Computed values

1. silanol-terminated SiO2(101) in the α-cristobalite structure, α_OH = 4.9 OH/nm² (single silanols only), reaction O-Hf(OMe)3* + H → O-Hf(OMe)2* + MeOH (ligand's removal by a hydrogen atom; following O-H* + Hf(OMe)4 → O-Hf(OMe)3* + MeOH; the grafted Hf is bonded to one O and one OH of the surface), 1.63 nm² cell: r²SCAN+rVV10 (remark: not checked against measurements) activation barrier (from the adsorbed state) 0.44 eV, transition-state energy (relative to the separated reactants) 0.28 eV, reverse barrier (from the adsorbed products) 0.26 eV, overall barrier (largest rise from any state to a later one, desorption included) 0.96 eV